Computed values

Q: What does PBEsol give for WNi2Al in P6_3/mmc, No. 194 (remark: without LO-TO splitting)?
A: The highest zone-center phonon is 407 cm⁻¹.